Formula & Space group & System & Functional & Remark & Result \\
\hline
As2Se3 & P21/c & sheet, 1 layer & PBE+D3(BJ) & - & cleaving energy 0.43 J/m2 \\
MoNb$_{2}$Si$_{8}$Ti & C222 & neutral missing Si atom ($\mathrm{v_{Si}}$) (next to 1 Mo, 3 Nb, 9 Si and 1 Ti), 24-atom cell, from the pure elements & PET-OMAD-S (machine-learned potential) & - & formation energy E$_{f}$ 1.91 eV \\
YInN2 & P-3m1 & O substituting for N (next to 3 In and 3 Y), 5.56% O & PBE & - & calculated maximum bandgap in the neighbourhood of the Fermi energy 0.802 eV; calculated energy of the lowest unoccupied state relative to the highest occupied state 0.000 eV \\
AsGeSe & - & neutral missing Ge atom ($\mathrm{v_{Ge}}$) (site 2 of 2) in a sheet, 24-atom cell & rSCAN & - & calculated maximum bandgap in the neighbourhood of the Fermi energy 0.883 eV; calculated energy of the lowest unoccupied state relative to the highest occupied state 0.883 eV \\
HInO$_{2}$ & Pmn2$_{1}$ & (1 0 0) face, 11.7 Å film & PBE & - & surface energy 1.11 J/m2 \\
fluorite-type H$_{2}$Ti & - & (1 1 0) face, 7.7 Å film & AM05 & - & average DOS within approximately ±0.2 eV of the Fermi level 0.489 states/eV per atom \\
GaSe & - & neutral Se vacancy (site 2 of 3) in a sheet, 36-atom cell & HSE06@PBE & doubtful & EA 3.94 eV \\
SSeSn & P3m1 & Cl substituting for S ($\mathrm{Cl_{S}}$) (site 2 of 3), 1 in 12 & LDA & doubtful: it includes the strain energy of another functional's geometry & ΔE$_{sub}$ -0.59 eV \\
ordered Cd$_{0.5}$Zn$_{0.5}$Te & P3m1 & (11-20) face, 13.3 Å film & LDA & doubtful: it includes the strain energy of another functional's geometry & surface energy 0.33 J/m2 \\
S$_{2}$Se$_{3}$TeZn$_{6}$ & P3m1 & - & HSE06@PBE & - & calculated maximum bandgap in the neighbourhood of the Fermi energy 1.155 eV; calculated energy of the lowest unoccupied state relative to the highest occupied state 1.155 eV \\
SbScSe$_{2}$Te & - & sheet & RPBE & doubtful & VBM depth below vacuum 5.98 eV \\
NTaV & P4/nmm & (1 0 0) face, 7.7 Å film & PET-OMat-S (machine-learned potential) & - & surface energy 2.76 J/m2 \\